Calculated properties

Task: estimate the GGA-PBEsol result for Zr2HfSiO8 [Pmmm].
Answer: enthalpy of formation -3.19 eV per atom

Task: estimate the GGA-PBEsol result for a nanosheet of WS2.
Answer: VBM depth below vacuum 5.74 eV

Task: estimate the PBE+D3(BJ) result for HfVS4 [P-3m1] (+2% biaxial strain in the (0001) plane).
Answer: strain perpendicular to the (0001) plane -1.061 %

Q: What does GGA-PBEsol give for SiWO5 [Pm]?
A: The calculated Eg is 2.59 eV.

Q: What does DFT-LDA give for Ge5SiN8 [I-4] (remark: doubtful)?
A: The hole effective mass mh* harmonically averaged over directions is 1.440 m0.

Q: What does MACE-MPA-0 (machine-learned potential) give for PtNi3Si4 [Pm] (+2.4% biaxial strain in the (010) plane)?
A: The cell volume per atom is 13.1 Å^3/atom.

Q: What does GGA-PBE give for ScNbH2 [Pmmm] (+1.2% biaxial strain in the (100) plane)?
A: The DOS within ~0.2 eV of EF is 0.460 states/eV per atom, the energy relative to the unstrained structure is 2.388 meV atom⁻¹ and the direction-averaged in-plane stress σip (positive for tension) is 2.979 GPa.

Q: What does GGA-PBE give for ordered Hf0.5Zr0.5C [P4/nmm]?
A: The DOS within ~0.2 eV of EF is 0.143 states/eV per atom.

Task: estimate the r2SCAN0 result for TaCu3As2I2 [Cmm2].
Answer: calculated minimum direct band gap 2.392 eV

Task: estimate the GGA-PBE result for Al2NP [R3m].
Answer: cell volume per atom 15.3 Å^3/atom

Q: What does GGA-PBE give for ordered CuTe0.5Se0.5 [P-6m2] (-1% biaxial strain parallel to (0001))?
A: The strain perpendicular to the (0001) plane is 1.406 %.

Q: What does revPBE+D3(BJ) give for Al2AsSb [R3m]?
A: The calculated minimum direct band gap is 0.655 eV.